{"compound": "PtCd2In intermetallic", "space_group": "P63/mmc", "system": "(11-21) face", "method": "RPBE", "E_vac − E_F [eV]": 3.94}
{"compound": "Co3GaSn2 intermetallic", "space_group": "P6/mmm", "system": "(0001) face", "method": "r²SCAN", "E_vac − E_F [eV]": 4.75}
{"compound": "MnPd3Cu4 intermetallic", "space_group": "Immm", "system": "(1 1 4) face", "method": "r²SCAN", "E_vac − E_F [eV]": 4.72}
{"compound": "Ca2LaIr", "space_group": "Cmcm", "system": "(041) surface", "method": "r2SCAN+rVV10", "E_vac − E_F [eV]": 2.90}
{"compound": "zirconium cadmium oxide Zr4Cd2O", "space_group": "C2/m", "system": "(0 0 1) face", "method": "r²SCAN", "E_vac − E_F [eV]": 3.90}
{"compound": "FeSi-type chromium monogermanide (2 0 1) surface", "method": "PBEsol", "E_vac − E_F [eV]": 4.54}
{"compound": "Ta3SiC (1 5 0) surface", "space_group": "Cmcm", "method": "r²SCAN", "E_vac − E_F [eV]": 4.14}
{"compound": "Ag3In2", "space_group": "P-3m1", "system": "(20-21) surface", "method": "r²SCAN", "E_vac − E_F [eV]": 4.20}
{"compound": "Y4GeS3 (01-15) surface", "space_group": "R-3m", "method": "r2SCAN+rVV10", "E_vac − E_F [eV]": 3.29}
{"compound": "ordered V3Ge0.5Si0.5 (2 0 1) surface", "space_group": "Pm-3", "method": "r²SCAN", "E_vac − E_F [eV]": 4.33}
{"compound": "rhodium tin arsenide Rh2SnAs", "space_group": "P21/c", "system": "(2 1 0) face", "method": "r²SCAN", "E_vac − E_F [eV]": 4.71}
{"compound": "ordered W0.5Mo0.5 (1 1 1) surface", "space_group": "Cmmm", "method": "r²SCAN", "E_vac − E_F [eV]": 4.71}